Formula & Symmetry & Method & Volume [Å³ per atom] \\
\hline
HoAgO$_{2}$ & P6$_{3}$/mmc & r2SCAN & 16 \\